## MoO$_{2}$Br$_{2}$* dissociation to MoOBr$_{2}$* + O* on Br/Mo(110) with 3.6 Br atoms/nm², 1.12 nm² cell
RPBE//rev-vdW-DF2 results
remark: the layer rearranges into a higher form than its reference, and a lower one may exist
transition-state level on the energy profile, with the gas-phase reactant as zero: -1.80 eV
ΔE$_{TS}$ relative to the clean surface (gas-phase reference for both): 1.18 eV

## the reaction RuCp2* → Ru(cyclo[CCHCHCHCH])(Cp)* + H* on Ru(0001) precovered with 10.1 H per nm², 1.59 nm² cell
r²SCAN+rVV10//rev-vdW-DF2 results
remark: the same calculation in rev-vdW-DF2 missed its lab check on clean surfaces' barriers; the search may have missed a lower arrangement of the layer; any barrier to entering the layer is left out
transition-state level on the energy profile, with the gas-phase reactant as zero: -1.06 eV

## reaction Rh(EtCp)(cod)* → Rh(cyclo[C(CHCH3)CHCHCHCH])(cod)* + H* on Rh(111) precovered with 1.3 (EtCp) per nm², 1.57 nm² cell, cod: 1,5-cyclooctadiene
rev-vdW-DF2 results
remark: this method missed its lab check on clean surfaces' barriers; any barrier to entering the layer is left out
transition-state level on the energy profile, with the gas-phase reactant as zero: -0.87 eV

## reaction Al(iPr-amd)Cl2* → AlCl2* + iPr-amd* on Al-terminated θ-CuAl2(001), iPr-amd: N,N'-diisopropylacetamidinate
RPBE//rev-vdW-DF2 results
transition-state level on the energy profile, with the gas-phase reactant as zero: 1.53 eV

## reaction Ni(acac)2* → Ni(CH3C(O)CC(CH3)O)(acac)* + H* on Al/Ni-terminated NiAl(110) precovered with 12.2 Al per nm², 1.64 nm² cell, acac: acetylacetonate
optB88-vdW//rev-vdW-DF2 results
remark: the same calculation in rev-vdW-DF2 missed its lab check on clean surfaces' barriers
transition-state level on the energy profile, with the gas-phase reactant as zero: -2.18 eV

## cyclo[CH$_{2}$CH$_{2}$CH$_{2}$CH$_{2}$CH$_{2}$CH$_{2}$]_ads → cyclo[CH$_{2}$CH$_{2}$CH$_{2}$CH$_{2}$CH$_{2}$CH]_ads + H_ads at the iridium (211) surface
RPBE//rev-vdW-DF2 results
transition-state level on the energy profile, with the gas-phase reactant as zero: 0.64 eV

## the reaction cyclo[C(CH2CH3)CH2CH2CH2CH]* → cyclo[C(CH2CH3)CH2CH2CHCH]* + H* on Ni(111)
RPBE//rev-vdW-DF2 results
transition-state level on the energy profile, with the gas-phase reactant as zero: 1.03 eV

## loss of one H atom from adsorbed CH$_{3}$NH$_{2}$ to the surface, forming CH$_{2}$NH$_{2}$* and H*, on Al-terminated RuAl(100)
optB88-vdW//rev-vdW-DF2 results
remark: the same calculation in rev-vdW-DF2 missed its lab check
transition-state level on the energy profile, with the gas-phase reactant as zero: 0.40 eV

## SiF$_{2}$I$_{2}$* → SiF$_{2}$I* + I* step on ruthenium/silicon-terminated CsCl-type RuSi(110)
optB88-vdW//rev-vdW-DF2 results
remark: the same calculation in rev-vdW-DF2 missed its lab check; it probably has a faster way to split
transition-state level on the energy profile, with the gas-phase reactant as zero: -0.70 eV

## reaction Ti(CH3)2Cp2* → Ti(cyclo[CCHCHCHCH])(CH3)2(Cp)* + H* on Si-terminated C54-TiSi2(111) precovered with 17.6 Ti per nm², 1.82 nm² cell
rev-vdW-DF2 results
remark: this method missed its lab check on clean surfaces' barriers; the program warned about an electronic state; the barrier may be too low, as DFT didn't follow the whole path
transition-state level on the energy profile, with the gas-phase reactant as zero: -2.78 eV

## dissociation of adsorbed MoCl$_{5}$ into adsorbed MoCl$_{4}$ and Cl on the I-covered, Si-terminated Mo$_{3}$Si(110) surface (5.2 I nm⁻²), 1.35 nm² cell
RPBE//rev-vdW-DF2 results
remark: any barrier to entering the layer is left out
transition-state level on the energy profile, with the gas-phase reactant as zero: 0.06 eV

## MoOI$_{4}$(ads) → MoOI$_{3}$(ads) + I(ads) on Si-terminated tetragonal MoSi$_{2}$(112)
r²SCAN+rVV10//rev-vdW-DF2 results
remark: the same calculation in rev-vdW-DF2 missed its lab check
transition-state level on the energy profile, with the gas-phase reactant as zero: -4.54 eV

## surface step Al(Me-amd)I2* → AlI$_{2}$* + Me-amd* on the Al/Ir-terminated IrAl(110) surface, Me-amd: N,N'-dimethylacetamidinate
RPBE//rev-vdW-DF2 results
transition-state level on the energy profile, with the gas-phase reactant as zero: -0.33 eV

## cleavage of adsorbed SiI$_{3}$N(C(CH$_{3}$)(NCH$_{3}$))(CH$_{3}$) into surface-bound N,N'-dimethylacetamidinate and SiI$_{3}$ on the silicon-terminated (011) face of IrSi (axes chosen so that b < a < c), Me-amd: N,N'-dimethylacetamidinate
r²SCAN+rVV10//rev-vdW-DF2 results
remark: the same calculation in rev-vdW-DF2 missed its lab check; the path may rise further; a lower path, on which other bonds change too, may exist; only an estimate, as no saddle converged; further bonds break past the saddle
transition-state level on the energy profile, with the gas-phase reactant as zero: -1.22 eV

## reaction Co(iPr-amd)2* → Co(CH3CH(CH2)NC(CH3)NCH(CH3)CH3)(iPr-amd)* + H* on Al/Co-terminated CoAl(110), iPr-amd: N,N'-diisopropylacetamidinate
rev-vdW-DF2 results
remark: this method missed its lab check
transition-state level on the energy profile, with the gas-phase reactant as zero: -2.28 eV